Calculated properties

Within PBE+D3(BJ), rhombohedral TaVW$_{2}$O$_{11}$ in R3m is found to have a ΔE$_{f}$ of -2.25 eV per atom. monoclinic Bi$_{4}$AsTe$_{2}$Se$_{2}$Br in Cm was studied in PBE+D3(BJ), where its ΔE$_{f}$ equals -0.27 eV per atom. A free-standing 2D crystal of rhombohedral In$_{2}$TeSe in R3m (1 monolayer) was studied in PBE+D3(BJ), where its ΔE$_{f}$ equals -0.28 eV per atom. orthorhombic TiRuO$_{4}$ in Cmmm was studied in GGA-PBE, where its ΔE$_{f}$ equals -1.94 eV per atom. orthorhombic Si$_{9}$C in Imm2 was studied in GGA-PBEsol, where its ΔE$_{f}$ equals 0.10 eV per atom. monoclinic Ga$_{4}$Se$_{2}$STe$_{3}$ in Cm was studied in SevenNet-0 (machine-learned potential) (remark: doubtful: it includes the strain energy of another functional's geometry), where its ΔE$_{f}$ equals -0.25 eV per atom. Within GGA-PBEsol, rhombohedral Rh$_{4}$SbAs in R-3m is found to have a ΔE$_{f}$ of -0.34 eV per atom. Within LAK, hexagonal PbMg$_{2}$S$_{3}$O$_{12}$ in P6$_{3}$/m (remark: doubtful: it includes the strain energy of another functional's geometry) is found to have a ΔE$_{f}$ of -2.06 eV per atom.